crystal & space group & case & functional & isotropic ¹³C hyperfine coupling a [MHz] & axial ¹³C hyperfine coupling b (A∥ = a + 2b) [MHz] & net spin on the atom (in its Voronoi cell) [electrons] & net s spin on the atom (in its PAW sphere) [electrons] & net p spin on the atom (in its PAW sphere) [electrons] \\
\hline
C & Fd$\bar{3}$m & magnesium–silicon complex (Mg$_{\mathrm{C}}$–Si$_{\mathrm{C}}$), charge -1, spin 1/2, about Cs symmetry, nucleus: C with 4 C at 1.49 to 1.58 Å, 2.2 Å from the atom with the most spin, mean of 2 alike & hybrid DFT (HSE06) & 38.1 & 1.59 & 0.019 & 0.005 & 0.005 \\
monoclinic HfO$_2$ & P2$_1$/c & carbon–tantalum complex (C$_{\mathrm{O}}$–Ta$_{\mathrm{Hf}}$), charge -2, spin 1/2, on the O site with 4 Hf at a mean 2.20 Å, about C1 symmetry, nucleus: C with 1 Ta at 2.03 Å and 3 Hf at 2.14 to 2.19 Å, part of the defect, 2.03 Å from the atom with the most spin & hybrid DFT (HSE06) & -13.5 & 2.79 & 0.013 & -0.002 & -0.009 \\